DFT results

crystal  system  functional  remark  lower bound on log10 of the ratio of uptake rates, Cu(111) to SiOCH, at 150 °C  lower bound on log10 of the ratio of uptake rates, Cu(111) to SiOCH, at 350 °C  upper end of the range of log10(rate on Cu(111) / rate on SiOCH) for uptake at 150 °C  upper end of the range of log10(rate on Cu(111) / rate on SiOCH) for uptake at 350 °C
bare Cu(111) against SiOCH (modelled by methylated amorphous SiO2 with 2.8 Si-CH3 and 1.4 OH per nm²)  initial uptake of bis(hexafluoroacetylacetonato)copper with no inhibitor, precursor partial pressure 10 Pa  transition-state theory on optB88-vdW//r2SCAN+rVV10 (no better than guessing on published processes)  r2SCAN+rVV10 missed its lab check on sticking probabilities; first steps on ideal surfaces, not a film's selectivity; one patch of a glass that a learned potential made; the limits are for a further step that takes 1 s or no time; the slab may have a lower form; this approach missed its lab check on selectivity; uptake on Cu(111) may be too high  0.0  3.3  4.5  5.0